Computed values

Formula, Space group, Method, Remark, Result
trigonal K2SrTe2, "P-3m1, no. 164", r²SCAN+rVV10, -, D_calc 3.49 g/cm3; formation energy ΔEcp relative to the most competing phases 83 meV per atom; cohesive energy 3.22 eV atom⁻¹
Cu3VO4, I-42m, r²SCAN+rVV10, -, magnetic moment 0.00 μB/atom
orthorhombic Lu2Co2Ga, "Immm, no. 71", r²SCAN, -, average volume per atom 17.2 Å3/atom
Ba2NdTaO6, C2/m, r²SCAN, 4f moments left out, magnetic moment 0.00 μB/atom
rhombohedral Li5Ge2, "R-3m, no. 166", r²SCAN, -, magnetic moment 0.00 μB/atom
monoclinic ThZrO4, "C2/c, no. 15", HSE06, -, average volume per atom 13.5 Å3/atom
orthorhombic LaCr2SiN, "Cmcm, no. 63", r²SCAN, -, D_calc 5.89 g/cm3; cohesive energy 4.83 eV atom⁻¹; total density of states (TDOS) at EF 0.321 per eV per atom
tetragonal Rh2CoSb, "I4/mmm, no. 139", r²SCAN, -, D_calc 11.02 g/cm3; formation energy ΔEcp relative to the most competing phases 37 meV per atom; cohesive energy 4.78 eV atom⁻¹; total density of states (TDOS) at EF 0.30 per eV per atom
monoclinic Mg2V2O5, "C2/m, no. 12", r²SCAN+rVV10, -, D_calc 4.33 g/cm3; formation energy ΔEcp relative to the most competing phases 92 meV per atom; cohesive energy 5.85 eV atom⁻¹
monoclinic magnesium iodate, "P21, no. 4", r²SCAN+rVV10, -, "computed smallest direct band-gap energy Eg,dir 4.04 eV"
1:2 ordered perovskite barium calcium tantalate, -, r²SCAN, -, bulk modulus B 136 GPa
rhombohedral potassium azide, "R-3m, no. 166", HSE06, -, "computed smallest direct band-gap energy Eg,dir 6.02 eV"